Relaxed structures from a DFT study of these cases:
- the Mn-Mn pair (Mn on Ir's site) in Ir (Fm-3m); 108-site supercell
- Mn on Ir's site in Ir (Fm-3m); 108-site supercell

They can include metastable forms, forms that only their symmetry keeps from distorting, and reference structures, such as a clean host or a free molecule. Many lattices were held, and may come from another functional. Learned potentials proposed many of the starting structures, and made any amorphous part.

A supercell with Mn in place of Ir and Mn in place of Ir (106 Ir and 2 Mn atoms, net moment 4 μB), relaxed in r2SCAN:
108
Lattice="0 -11.5579 0 -11.5579 0 0 0 0 -11.5579" pbc="T T T"
Ir -11.548 -11.548 -11.541
Ir -9.642 -9.642 -11.541
Ir -1.922 -9.629 -11.55
Ir -0.003 -7.71 -11.55
Ir -9.629 -1.922 -11.55
Ir -7.71 -0.003 -11.55
Ir -5.785 -11.557 -9.632
Ir -1.911 -11.552 -9.632
Ir -7.72 -9.637 -9.632
Ir -3.847 -9.633 -9.632
Mn -0.019 -9.613 -9.632
Ir -9.637 -7.72 -9.632
Ir -5.776 -7.703 -9.632
Ir -1.928 -7.703 -9.632
Ir -11.557 -5.785 -9.632
Ir -7.703 -5.776 -9.632
Ir -3.861 -5.771 -9.632
Ir -5.771 -3.861 -9.632
Ir -1.929 -3.855 -9.632
Ir -9.633 -3.847 -9.632
Ir -11.552 -1.911 -9.632
Ir -7.703 -1.928 -9.632
Ir -3.855 -1.929 -9.632
Mn -9.613 -0.019 -9.632
Ir -11.548 -11.548 -7.722
Ir -9.642 -9.642 -7.722
Ir -5.78 -9.631 -7.705
Ir -1.922 -9.629 -7.713
Ir -7.708 -7.708 -7.706
Ir -3.852 -7.704 -7.704
Ir -0.003 -7.71 -7.713
Ir -9.631 -5.78 -7.705
Ir -5.779 -5.779 -7.701
Ir -1.927 -5.78 -7.704
Ir -7.704 -3.852 -7.704
Ir -3.853 -3.853 -7.701
Ir 0 -3.851 -7.705
Ir -9.629 -1.922 -7.713
Ir -5.78 -1.927 -7.704
Ir -1.924 -1.924 -7.706
Ir -7.71 -0.003 -7.713
Ir -3.851 0 -7.705
Ir -7.704 -9.632 -5.779
Ir -3.855 -9.629 -5.776
Ir 0 -9.632 -5.791
Ir -9.632 -7.704 -5.779
Ir -5.78 -7.705 -5.779
Ir -1.926 -7.705 -5.779
Ir -7.705 -5.78 -5.779
Ir -3.852 -5.78 -5.78
Ir -0.002 -5.777 -5.776
Ir -9.629 -3.855 -5.776
Ir -5.78 -3.852 -5.78
Ir -1.927 -3.851 -5.779
Ir -7.705 -1.926 -5.779
Ir -3.851 -1.927 -5.779
Ir 0 -1.928 -5.779
Ir -9.632 0 -5.791
Ir -5.777 -0.002 -5.776
Ir -1.928 0 -5.779
Ir -9.632 -9.632 -3.853
Ir -5.779 -9.631 -3.853
Ir -1.927 -9.631 -3.853
Ir -7.703 -7.703 -3.853
Ir -3.854 -7.704 -3.853
Ir -0.001 -7.704 -3.853
Ir -9.631 -5.779 -3.853
Ir -5.779 -5.779 -3.853
Ir -1.928 -5.777 -3.853
Ir -7.704 -3.854 -3.853
Ir -3.853 -3.853 -3.853
Ir -0.001 -3.852 -3.853
Ir -9.631 -1.927 -3.853
Ir -5.777 -1.928 -3.853
Ir -1.928 -1.928 -3.853
Ir -7.704 -0.001 -3.853
Ir -3.852 -0.001 -3.853
Ir 0.001 0.001 -3.853
Ir -7.704 -9.632 -1.926
Ir -3.855 -9.629 -1.929
Ir 0 -9.632 -1.915
Ir -9.632 -7.704 -1.926
Ir -5.78 -7.705 -1.926
Ir -1.926 -7.705 -1.926
Ir -7.705 -5.78 -1.926
Ir -3.852 -5.78 -1.925
Ir -0.002 -5.777 -1.929
Ir -9.629 -3.855 -1.929
Ir -5.78 -3.852 -1.925
Ir -1.927 -3.851 -1.926
Ir -7.705 -1.926 -1.926
Ir -3.851 -1.927 -1.926
Ir 0 -1.928 -1.926
Ir -9.632 0 -1.915
Ir -5.777 -0.002 -1.929
Ir -1.928 0 -1.926
Ir -5.78 -9.631 -0.001
Ir -7.708 -7.708 0.001
Ir -3.852 -7.704 -0.001
Ir -9.631 -5.78 -0.001
Ir -5.779 -5.779 -0.004
Ir -1.927 -5.78 -0.001
Ir -7.704 -3.852 -0.001
Ir -3.853 -3.853 -0.004
Ir 0 -3.851 -0.001
Ir -5.78 -1.927 -0.001
Ir -1.924 -1.924 0.001
Ir -3.851 0 -0.001

A supercell with Mn in place of Ir and Mn in place of Ir (106 Ir and 2 Mn atoms, net moment 3.4 μB), relaxed in r2SCAN:
108
Lattice="0 -11.5579 0 -11.5579 0 0 0 0 -11.5579" pbc="T T T"
Ir -9.638 -9.632 -11.551
Ir -5.773 -9.632 -11.551
Ir -1.926 -9.632 -11.551
Ir -3.85 -11.55 -11.55
Ir -0.002 -11.55 -11.55
Ir -3.85 -7.713 -11.55
Ir -0.002 -7.713 -11.55
Ir -9.638 -11.551 -9.632
Ir -5.773 -11.551 -9.632
Ir -1.926 -11.551 -9.632
Ir -7.705 -9.632 -9.632
Mn -3.838 -9.632 -9.632
Mn -0.014 -9.632 -9.632
Ir -9.638 -7.712 -9.632
Ir -5.773 -7.712 -9.632
Ir -1.926 -7.712 -9.632
Ir -11.555 -5.784 -9.632
Ir -7.705 -5.776 -9.632
Ir -3.855 -5.784 -9.632
Ir -9.631 -3.853 -9.632
Ir -5.78 -3.853 -9.632
Ir -1.926 -3.853 -9.632
Ir -11.555 -1.921 -9.632
Ir -7.705 -1.93 -9.632
Ir -3.855 -1.921 -9.632
Ir -3.85 -11.55 -7.713
Ir -0.002 -11.55 -7.713
Ir -9.638 -9.632 -7.712
Ir -5.773 -9.632 -7.712
Ir -1.926 -9.632 -7.712
Ir -7.705 -7.705 -7.705
Ir -3.85 -7.713 -7.713
Ir -0.002 -7.713 -7.713
Ir -9.632 -5.78 -7.703
Ir -5.779 -5.78 -7.703
Ir -1.926 -5.782 -7.705
Ir -7.705 -3.853 -7.702
Ir -3.854 -3.853 -7.704
Ir 0.001 -3.853 -7.704
Ir -9.632 -1.926 -7.703
Ir -5.779 -1.926 -7.703
Ir -1.926 -1.924 -7.705
Ir -7.705 0 -7.705
Ir -11.555 -9.632 -5.784
Ir -7.705 -9.632 -5.776
Ir -3.855 -9.632 -5.784
Ir -9.632 -7.703 -5.78
Ir -5.779 -7.703 -5.78
Ir -1.926 -7.705 -5.782
Ir -7.705 -5.781 -5.781
Ir -3.852 -5.777 -5.777
Ir 0 -5.777 -5.777
Ir -9.63 -3.853 -5.778
Ir -5.781 -3.853 -5.778
Ir -1.926 -3.853 -5.778
Ir -7.705 -1.925 -5.781
Ir -3.852 -1.928 -5.777
Ir 0 -1.928 -5.777
Ir -9.632 -0.002 -5.78
Ir -5.779 -0.002 -5.78
Ir -1.926 0 -5.782
Ir -9.631 -9.632 -3.853
Ir -5.78 -9.632 -3.853
Ir -1.926 -9.632 -3.853
Ir -7.705 -7.702 -3.853
Ir -3.854 -7.704 -3.853
Ir 0.001 -7.704 -3.853
Ir -9.63 -5.778 -3.853
Ir -5.781 -5.778 -3.853
Ir -1.926 -5.778 -3.853
Ir -7.705 -3.853 -3.853
Ir -3.852 -3.853 -3.853
Ir -0.001 -3.853 -3.853
Ir -9.63 -1.927 -3.853
Ir -5.781 -1.927 -3.853
Ir -1.926 -1.927 -3.853
Ir -7.705 -0.003 -3.853
Ir -3.854 -0.001 -3.853
Ir 0.001 -0.001 -3.853
Ir -11.555 -9.632 -1.921
Ir -7.705 -9.632 -1.93
Ir -3.855 -9.632 -1.921
Ir -9.632 -7.703 -1.926
Ir -5.779 -7.703 -1.926
Ir -1.926 -7.705 -1.924
Ir -7.705 -5.781 -1.925
Ir -3.852 -5.777 -1.928
Ir 0 -5.777 -1.928
Ir -9.63 -3.853 -1.927
Ir -5.781 -3.853 -1.927
Ir -1.926 -3.853 -1.927
Ir -7.705 -1.925 -1.925
Ir -3.852 -1.928 -1.928
Ir 0 -1.928 -1.928
Ir -9.632 -0.002 -1.926
Ir -5.779 -0.002 -1.926
Ir -1.926 0 -1.924
Ir -7.705 -7.705 0
Ir -9.632 -5.78 -0.002
Ir -5.779 -5.78 -0.002
Ir -1.926 -5.782 0
Ir -7.705 -3.853 -0.003
Ir -3.854 -3.853 -0.001
Ir 0.001 -3.853 -0.001
Ir -9.632 -1.926 -0.002
Ir -5.779 -1.926 -0.002
Ir -1.926 -1.924 0
Ir -7.705 0 0

A supercell with Mn in place of Ir and Mn in place of Ir (106 Ir and 2 Mn atoms, net moment 3.5 μB), relaxed in r2SCAN:
108
Lattice="0 -11.5579 0 -11.5579 0 0 0 0 -11.5579" pbc="T T T"
Ir 0 -11.549 -11.551
Ir -1.917 -9.631 -11.551
Ir -1.927 -1.925 -11.556
Ir -3.851 -0.001 -11.556
Ir -9.638 -11.554 -9.63
Ir -1.919 -11.551 -9.632
Ir -7.713 -9.631 -9.633
Ir -3.845 -9.633 -9.631
Mn 0 -9.632 -9.631
Ir -9.64 -7.714 -9.64
Ir -5.777 -7.705 -9.63
Ir -1.922 -7.711 -9.63
Ir -7.704 -5.778 -9.633
Ir -3.855 -5.775 -9.631
Ir 0 -5.787 -9.633
Ir -9.632 -3.851 -9.63
Ir -5.78 -3.854 -9.632
Ir -1.925 -3.853 -9.632
Ir -7.701 -1.929 -9.631
Ir -3.855 -1.928 -9.632
Ir -0.002 -1.918 -9.631
Ir -5.779 0.001 -9.632
Ir -0.002 -11.551 -7.713
Ir -9.639 -9.632 -7.712
Ir -5.778 -9.633 -7.705
Ir -1.919 -9.633 -7.713
Ir -7.707 -7.706 -7.705
Ir -3.851 -7.705 -7.706
Ir 0 -7.712 -7.712
Ir -9.632 -5.78 -7.705
Ir -5.778 -5.777 -7.703
Ir -1.927 -5.779 -7.706
Ir -7.703 -3.852 -7.703
Ir -3.854 -3.853 -7.703
Ir -0.002 -3.852 -7.705
Ir -9.632 -1.925 -7.706
Ir -5.779 -1.927 -7.703
Ir -1.926 -1.925 -7.705
Ir -7.705 -0.001 -7.706
Ir -3.851 0 -7.705
Ir -1.925 -11.557 -5.78
Ir -7.703 -9.631 -5.775
Ir -3.855 -9.633 -5.778
Ir 0 -9.632 -5.786
Ir -9.632 -7.705 -5.772
Ir -5.777 -7.704 -5.78
Ir -1.928 -7.706 -5.783
Ir -7.706 -5.78 -5.778
Ir -3.852 -5.778 -5.78
Ir 0 -5.777 -5.775
Ir -9.63 -3.85 -5.78
Ir -5.78 -3.854 -5.778
Ir -1.927 -3.854 -5.778
Ir -7.705 -1.925 -5.78
Ir -3.851 -1.925 -5.78
Ir -0.002 -1.929 -5.778
Ir -9.632 -0.002 -5.783
Ir -5.78 -0.001 -5.778
Ir 0 -11.556 -3.853
Ir -5.78 -9.632 -3.852
Ir -1.925 -9.631 -3.853
Ir -3.853 -7.704 -3.853
Ir -5.78 -5.779 -3.853
Ir -1.927 -5.778 -3.852
Ir -7.705 -3.854 -3.853
Ir -3.852 -3.852 -3.855
Ir 0 -3.854 -3.852
Ir -9.63 -1.927 -3.853
Ir -5.778 -1.926 -3.855
Ir -1.929 -1.927 -3.855
Ir -7.705 0 -3.852
Ir -3.853 -0.002 -3.855
Ir -9.631 -9.625 -3.846
Ir -11.551 -7.705 -3.846
Ir -7.713 -7.704 -3.844
Ir -9.63 -5.786 -3.844
Ir -9.632 -11.55 -1.925
Ir -11.549 -9.623 -1.918
Ir -7.709 -9.626 -1.928
Ir -3.854 -9.631 -1.928
Mn -9.631 -7.705 -1.927
Ir -5.787 -7.704 -1.927
Ir -1.919 -7.705 -1.925
Ir -11.552 -5.783 -1.928
Ir -7.712 -5.786 -1.926
Ir -3.852 -5.78 -1.926
Ir -9.63 -3.861 -1.927
Ir -5.777 -3.851 -1.926
Ir -1.93 -3.85 -1.927
Ir -7.706 -1.926 -1.926
Ir -3.851 -1.925 -1.926
Ir 0 -1.928 -1.928
Ir -5.776 -0.004 -1.927
Ir -1.927 -0.001 -1.925
Ir -9.636 -9.627 0
Ir -5.78 -9.631 0
Ir -11.554 -7.71 0
Ir -7.715 -7.706 -0.007
Ir -3.852 -7.705 0
Ir -9.632 -5.788 -0.007
Ir -5.781 -5.778 -0.002
Ir -1.926 -5.779 0
Ir -7.705 -3.854 -0.002
Ir -3.853 -3.852 0
Ir 0 -3.854 0
Ir -9.632 -1.925 0
Ir -5.778 -1.927 0
Ir -7.706 0 0

A supercell with Mn in place of Ir and Mn in place of Ir (106 Ir and 2 Mn atoms), relaxed in r2SCAN:
108
Lattice="0 -11.5579 0 -11.5579 0 0 0 0 -11.5579" pbc="T T T"
Ir -9.637 -9.632 -11.552
Ir -5.773 -9.632 -11.552
Ir -1.926 -9.632 -11.553
Ir -3.849 -11.548 -11.548
Ir -0.003 -11.548 -11.548
Ir -3.849 -7.715 -11.548
Ir -0.003 -7.715 -11.548
Ir -9.637 -11.552 -9.632
Ir -5.773 -11.552 -9.632
Ir -1.926 -11.553 -9.632
Ir -7.705 -9.632 -9.632
Mn -3.846 -9.632 -9.632
Mn -0.007 -9.632 -9.632
Ir -9.637 -7.711 -9.632
Ir -5.773 -7.711 -9.632
Ir -1.926 -7.71 -9.632
Ir -11.556 -5.785 -9.632
Ir -7.705 -5.775 -9.632
Ir -3.855 -5.785 -9.632
Ir -9.633 -3.853 -9.632
Ir -5.778 -3.853 -9.632
Ir -1.926 -3.853 -9.632
Ir -11.556 -1.92 -9.632
Ir -7.705 -1.93 -9.632
Ir -3.855 -1.92 -9.632
Ir -3.849 -11.548 -7.715
Ir -0.003 -11.548 -7.715
Ir -9.637 -9.632 -7.711
Ir -5.773 -9.632 -7.711
Ir -1.926 -9.632 -7.71
Ir -7.705 -7.705 -7.705
Ir -3.849 -7.715 -7.715
Ir -0.003 -7.715 -7.715
Ir -9.631 -5.779 -7.704
Ir -5.779 -5.779 -7.704
Ir -1.926 -5.781 -7.705
Ir -11.557 -3.853 -7.704
Ir -7.705 -3.853 -7.702
Ir -3.854 -3.853 -7.704
Ir -9.631 -1.926 -7.704
Ir -5.779 -1.926 -7.704
Ir -1.926 -1.924 -7.705
Ir -7.705 0 -7.705
Ir -11.556 -9.632 -5.785
Ir -7.705 -9.632 -5.775
Ir -3.855 -9.632 -5.785
Ir -9.631 -7.704 -5.779
Ir -5.779 -7.704 -5.779
Ir -1.926 -7.705 -5.781
Ir -7.705 -5.781 -5.781
Ir -3.852 -5.778 -5.778
Ir -0.001 -5.778 -5.778
Ir -9.63 -3.853 -5.778
Ir -5.781 -3.853 -5.778
Ir -1.926 -3.853 -5.777
Ir -7.705 -1.924 -5.781
Ir -3.852 -1.928 -5.778
Ir -0.001 -1.928 -5.778
Ir -9.631 -0.002 -5.779
Ir -5.779 -0.002 -5.779
Ir -1.926 -0.001 -5.781
Ir -9.633 -9.632 -3.853
Ir -5.778 -9.632 -3.853
Ir -1.926 -9.632 -3.853
Ir -11.557 -7.704 -3.853
Ir -7.705 -7.702 -3.853
Ir -3.854 -7.704 -3.853
Ir -9.63 -5.778 -3.853
Ir -5.781 -5.778 -3.853
Ir -1.926 -5.777 -3.853
Ir -7.705 -3.853 -3.853
Ir -3.853 -3.853 -3.853
Ir 0 -3.853 -3.853
Ir -9.63 -1.927 -3.853
Ir -5.781 -1.927 -3.853
Ir -1.926 -1.928 -3.853
Ir -11.557 -0.001 -3.853
Ir -7.705 -0.003 -3.853
Ir -3.854 -0.001 -3.853
Ir -11.556 -9.632 -1.92
Ir -7.705 -9.632 -1.93
Ir -3.855 -9.632 -1.92
Ir -9.631 -7.704 -1.926
Ir -5.779 -7.704 -1.926
Ir -1.926 -7.705 -1.924
Ir -7.705 -5.781 -1.924
Ir -3.852 -5.778 -1.928
Ir -0.001 -5.778 -1.928
Ir -9.63 -3.853 -1.927
Ir -5.781 -3.853 -1.927
Ir -1.926 -3.853 -1.928
Ir -7.705 -1.924 -1.924
Ir -3.852 -1.928 -1.928
Ir -0.001 -1.928 -1.928
Ir -9.631 -0.002 -1.926
Ir -5.779 -0.002 -1.926
Ir -1.926 -0.001 -1.924
Ir -7.705 -7.705 0
Ir -9.631 -5.779 -0.002
Ir -5.779 -5.779 -0.002
Ir -1.926 -5.781 -0.001
Ir -11.557 -3.853 -0.001
Ir -7.705 -3.853 -0.003
Ir -3.854 -3.853 -0.001
Ir -9.631 -1.926 -0.002
Ir -5.779 -1.926 -0.002
Ir -1.926 -1.924 -0.001
Ir -7.705 0 0

A supercell with Mn in place of Ir and Mn in place of Ir (106 Ir and 2 Mn atoms), relaxed in r2SCAN:
108
Lattice="0 -11.5579 0 -11.5579 0 0 0 0 -11.5579" pbc="T T T"
Ir 0 -11.548 -11.55
Ir -1.917 -9.631 -11.55
Ir -1.927 -1.925 -11.556
Ir -3.851 -0.001 -11.556
Ir -9.637 -11.554 -9.63
Ir -1.919 -11.551 -9.632
Ir -7.713 -9.632 -9.633
Ir -3.845 -9.633 -9.631
Mn 0.001 -9.63 -9.632
Ir -9.64 -7.713 -9.639
Ir -5.777 -7.705 -9.63
Ir -1.922 -7.711 -9.63
Ir -7.704 -5.777 -9.633
Ir -3.855 -5.775 -9.631
Ir 0 -5.786 -9.633
Ir -9.631 -3.851 -9.63
Ir -5.78 -3.854 -9.632
Ir -1.926 -3.853 -9.632
Ir -7.701 -1.929 -9.631
Ir -3.855 -1.929 -9.63
Ir -0.001 -1.919 -9.631
Ir -5.779 0.001 -9.632
Ir -0.002 -11.55 -7.714
Ir -9.638 -9.632 -7.711
Ir -5.778 -9.633 -7.706
Ir -1.918 -9.633 -7.714
Ir -7.707 -7.705 -7.706
Ir -3.851 -7.705 -7.705
Ir -0.001 -7.712 -7.711
Ir -9.632 -5.78 -7.706
Ir -5.778 -5.776 -7.703
Ir -1.927 -5.778 -7.705
Ir -7.702 -3.852 -7.703
Ir -3.853 -3.853 -7.703
Ir -0.001 -3.851 -7.706
Ir -9.631 -1.924 -7.705
Ir -5.779 -1.927 -7.703
Ir -1.926 -1.925 -7.705
Ir -7.704 -0.001 -7.705
Ir -3.852 0 -7.705
Ir -7.703 -9.631 -5.776
Ir -3.856 -9.633 -5.777
Ir 0 -9.632 -5.785
Ir -9.632 -7.705 -5.773
Ir -5.776 -7.704 -5.781
Ir -1.928 -7.706 -5.782
Ir -7.706 -5.78 -5.779
Ir -3.852 -5.778 -5.781
Ir 0.001 -5.777 -5.776
Ir -5.78 -3.854 -5.778
Ir -1.927 -3.853 -5.777
Ir -9.63 -3.85 -5.781
Ir -7.704 -1.926 -5.781
Ir -3.851 -1.925 -5.78
Ir -0.002 -1.929 -5.777
Ir -9.632 -0.002 -5.782
Ir -5.779 -0.001 -5.777
Ir -1.925 0.001 -5.779
Ir 0 -11.557 -3.852
Ir -5.781 -9.632 -3.852
Ir -1.925 -9.631 -3.852
Ir -3.854 -7.704 -3.852
Ir -5.78 -5.779 -3.853
Ir -1.927 -5.778 -3.853
Ir -7.706 -3.854 -3.853
Ir -3.853 -3.852 -3.855
Ir 0 -3.855 -3.852
Ir -9.63 -1.928 -3.852
Ir -5.778 -1.926 -3.855
Ir -1.929 -1.927 -3.854
Ir -7.705 -0.001 -3.853
Ir -3.853 -0.003 -3.854
Ir -9.631 -9.625 -3.847
Ir -11.551 -7.705 -3.847
Ir -7.713 -7.704 -3.844
Ir -9.63 -5.787 -3.844
Ir -9.631 -11.551 -1.925
Ir -11.55 -9.623 -1.919
Ir -7.71 -9.626 -1.928
Ir -3.855 -9.632 -1.928
Mn -9.633 -7.706 -1.926
Ir -5.787 -7.704 -1.927
Ir -1.919 -7.705 -1.925
Ir -11.552 -5.783 -1.928
Ir -7.712 -5.786 -1.926
Ir -3.852 -5.78 -1.926
Ir -9.63 -3.86 -1.927
Ir -5.777 -3.85 -1.927
Ir -1.931 -3.85 -1.927
Ir -7.706 -1.926 -1.926
Ir -3.852 -1.925 -1.926
Ir 0 -1.928 -1.928
Ir -5.776 -0.004 -1.927
Ir -1.928 -0.002 -1.925
Ir -9.639 -9.624 0
Ir -5.78 -9.632 0
Ir -11.55 -7.713 0
Ir -7.715 -7.706 -0.008
Ir -3.852 -7.705 0
Ir -9.632 -5.788 -0.008
Ir -5.781 -5.778 -0.002
Ir -1.927 -5.779 0
Ir -7.704 -3.854 -0.002
Ir -3.854 -3.852 0
Ir 0 -3.854 0
Ir -9.631 -1.925 0
Ir -5.778 -1.927 0
Ir -7.705 0 0

A supercell with Mn in place of Ir and Mn in place of Ir (106 Ir and 2 Mn atoms), relaxed in r2SCAN:
108
Lattice="0 -11.5579 0 -11.5579 0 0 0 0 -11.5579" pbc="T T T"
Ir -11.549 -11.549 -11.545
Ir -9.641 -9.641 -11.545
Ir -1.92 -9.63 -11.548
Ir -0.002 -7.712 -11.548
Ir -9.63 -1.92 -11.548
Ir -7.712 -0.002 -11.548
Ir -5.784 -11.556 -9.632
Ir -1.913 -11.553 -9.632
Ir -7.719 -9.636 -9.632
Ir -3.847 -9.633 -9.632
Mn 0 -9.631 -9.632
Ir -9.636 -7.719 -9.632
Ir -5.777 -7.703 -9.632
Ir -1.926 -7.706 -9.632
Ir -11.556 -5.784 -9.632
Ir -7.703 -5.777 -9.632
Ir -3.86 -5.771 -9.632
Ir -5.771 -3.86 -9.632
Ir -1.928 -3.855 -9.632
Ir -9.633 -3.847 -9.632
Ir -11.553 -1.913 -9.632
Ir -7.706 -1.926 -9.632
Ir -3.855 -1.928 -9.632
Mn -9.631 0 -9.632
Ir -11.549 -11.549 -7.718
Ir -9.641 -9.641 -7.718
Ir -5.78 -9.631 -7.704
Ir -1.92 -9.63 -7.715
Ir -7.708 -7.708 -7.705
Ir -3.851 -7.704 -7.704
Ir -0.002 -7.712 -7.715
Ir -9.631 -5.78 -7.704
Ir -5.779 -5.779 -7.7
Ir -1.927 -5.781 -7.704
Ir -7.704 -3.851 -7.704
Ir -3.853 -3.853 -7.7
Ir -0.001 -3.851 -7.704
Ir -9.63 -1.92 -7.715
Ir -5.781 -1.927 -7.704
Ir -1.923 -1.923 -7.705
Ir -7.712 -0.002 -7.715
Ir -3.851 -0.001 -7.704
Ir -7.703 -9.632 -5.778
Ir -3.854 -9.629 -5.777
Ir 0 -9.631 -5.791
Ir -9.632 -7.703 -5.778
Ir -5.78 -7.705 -5.779
Ir -1.926 -7.706 -5.78
Ir -7.705 -5.78 -5.779
Ir -3.852 -5.78 -5.78
Ir -0.002 -5.777 -5.777
Ir -9.629 -3.854 -5.777
Ir -5.78 -3.852 -5.78
Ir -1.927 -3.852 -5.779
Ir -7.706 -1.926 -5.78
Ir -3.852 -1.927 -5.779
Ir 0.001 -1.929 -5.778
Ir -9.631 0 -5.791
Ir -5.777 -0.002 -5.777
Ir -1.929 0.001 -5.778
Ir -9.633 -9.633 -3.853
Ir -5.779 -9.631 -3.853
Ir -1.927 -9.631 -3.853
Ir -7.703 -7.703 -3.853
Ir -3.854 -7.704 -3.853
Ir -0.001 -7.705 -3.853
Ir -9.631 -5.779 -3.853
Ir -5.779 -5.779 -3.853
Ir -1.928 -5.778 -3.853
Ir -7.704 -3.854 -3.853
Ir -3.852 -3.852 -3.853
Ir -0.001 -3.853 -3.853
Ir -9.631 -1.927 -3.853
Ir -5.778 -1.928 -3.853
Ir -1.929 -1.929 -3.853
Ir -7.705 -0.001 -3.853
Ir -3.853 -0.001 -3.853
Ir 0.001 0.001 -3.853
Ir -7.703 -9.632 -1.928
Ir -3.854 -9.629 -1.928
Ir 0 -9.631 -1.914
Ir -9.632 -7.703 -1.928
Ir -5.78 -7.705 -1.927
Ir -1.926 -7.706 -1.926
Ir -7.705 -5.78 -1.927
Ir -3.852 -5.78 -1.926
Ir -0.002 -5.777 -1.928
Ir -9.629 -3.854 -1.928
Ir -5.78 -3.852 -1.926
Ir -1.927 -3.852 -1.927
Ir -7.706 -1.926 -1.926
Ir -3.852 -1.927 -1.927
Ir 0.001 -1.929 -1.928
Ir -9.631 0 -1.914
Ir -5.777 -0.002 -1.928
Ir -1.929 0.001 -1.928
Ir -5.78 -9.631 -0.001
Ir -7.708 -7.708 0
Ir -3.851 -7.704 -0.001
Ir -9.631 -5.78 -0.001
Ir -5.779 -5.779 -0.005
Ir -1.927 -5.781 -0.001
Ir -7.704 -3.851 -0.001
Ir -3.853 -3.853 -0.005
Ir -0.001 -3.851 -0.001
Ir -5.781 -1.927 -0.001
Ir -1.923 -1.923 0
Ir -3.851 -0.001 -0.001
